HSE06 gives ordered Mg2PtIn0.5Al0.5 (space group P-6m2) a density of states within about 0.2 eV of the Fermi level of 0.284 states/eV per atom.
SevenNet-0+D3(BJ) (machine-learned potential) gives a neutral Si-site vacancy (next to 3 C) in Si4C3Ge (space group Pmc2_1) (relative to the pure elements, supercell of 32 atoms) a formation energy of 1.45 eV.
PBEsol predicts that Zn2CdTe3 (space group Imm2) has a hole mass (harmonic mean over directions) of 0.183 m_e, a shear modulus (Hill average) of 20.09 GPa, a Young's modulus (Hill average) of 52.74 GPa, a Poisson's ratio (Hill average) of 0.313 and a longitudinal speed of sound in a polycrystal of 3.564 km/s.
TASK predicts that Mn replacing Sn in calcium orthostannate (space group Pbam) (substituted fraction x = 1/8) has a net spin moment of the cell of 3 μB and a largest spin moment on one atom of 3.198 μB.
LDA predicts that Ge substituting for P (next to 1 B) in GaBPSb (space group Cm) (1 in 6) has a density of states within about 0.4 eV of the Fermi level of 0.123 states/eV per atom.
SG4 gives the (001) face of MgBa2O3 (space group C2/c) (film 12.5 angstroms in thickness) (remark: doubtful: it includes the strain energy of another functional's geometry) a surface energy of 0.67 J/m2.
r²SCAN gives a neutral interstitial Li atom in Zn3CdBe3S7 (space group R3m) (periodic cell with 42 atoms) (remark: doubtful) a net spin moment of the cell of 0.000 μB and a largest spin moment on one atom of 0.000 μB.
SevenNet-l3i5 (machine-learned potential) predicts that a neutral Al-site vacancy in Al2CuYb (space group C2/m) (relative to the pure elements, supercell of 36 atoms) has a formation energy of 1.27 eV.
HSE06 gives the (110) face of GaZr2Y (space group Cmcm) (film 12.5 angstroms in thickness) a work function of 3.02 eV.
SevenNet-0 (machine-learned potential) predicts that Y replacing Ru in B2 RuTi (space group Pm-3m) (substituted fraction x = 1/16) has a substitution energy of 2.78 eV.
PET-OMat-S (machine-learned potential) predicts that Au replacing Fe in GaCo2Fe (space group Fm-3m) (substituted fraction x = 1/8) has a substitution energy of 1.33 eV.
HSE06 predicts that a neutral Mo-on-Pt antisite in AlPtMo6 (space group P-4m2) (relative to the pure elements, supercell of 32 atoms) (remark: doubtful: it includes the strain energy of another functional's geometry) has a formation energy of 0.72 eV.
vdW-DF-cx predicts that Pb substituting for As in Sb2AsS2 (space group C2/m) (1 in 6) (remark: doubtful: it includes the strain energy of another functional's geometry) has a substitution energy of 0.94 eV.
r²SCAN gives WNbCu6Te8 (space group P-4m2) a lattice constant a of 8.366 Å and a lattice constant c of 5.952 Å.
HSE12 predicts that the (001) face of strontium zirconate (space group C2/c) (film 11.1 angstroms in thickness) has an ionization potential of 6.46 eV.
mBEEF predicts that AgAuMg2Ba (space group I4mm) has a calculated band gap of 0.00 eV.